Calculated properties

Zn4Ga5Al3O16(11-20) surface in #160 by DFT-r2SCAN -> surface energy per unit area 1.99 J/m2
CaY2Au6 in I4/mmm, (112) surface by DFT-r2SCAN -> surface energy per unit area 0.95 J/m2
Mg4Te3S(10-10) surface in #156 by r2SCAN+rVV10 -> surface energy per unit area 0.42 J/m2
Si2O3Se in Ima2, (110) surface by r2SCAN+rVV10 -> surface energy per unit area 1.21 J/m2
Zr2NbC3(10-12) surface in #194 by DFT-PBEsol -> surface energy per unit area 2.62 J/m2
WReB(100) surface in #46 by DFT-r2SCAN -> surface energy per unit area 3.16 J/m2
KIrO2(0001) surface in #194 by DFT-r2SCAN (remark: may be polar) -> surface energy per unit area 1.77 J/m2
Tl2CdSiTe4(100) surface in #121 by DFT-r2SCAN -> surface energy per unit area 0.18 J/m2
LaPd2Cd3(11-20) surface in #191 by DFT-r2SCAN -> surface energy per unit area 0.90 J/m2
Mn2AlB2 MAB phase in Cmmm, (151) surface by DFT-PBEsol -> surface energy per unit area 2.75 J/m2
SrLa3Al6Th4Si6O10(01-18) surface in #160 by DFT-r2SCAN -> surface energy per unit area 0.96 J/m2
IrGaSi6 in R-3, (10-10) surface by DFT-r2SCAN -> surface energy per unit area 1.39 J/m2
ScAl3O6(2-1-16) surface in #146 by DFT-r2SCAN -> surface energy per unit area 1.84 J/m2
La2Rh3PdGe4(104) surface in #115 by DFT-r2SCAN -> surface energy per unit area 1.10 J/m2
AlRe3O12 in C2/c, (101) surface by DFT-r2SCAN (remark: perhaps lowered by a distortion) -> surface energy per unit area 0.31 J/m2
Ti2NbPt3Al2Ge(031) surface in #44 by DFT-r2SCAN -> surface energy per unit area 1.73 J/m2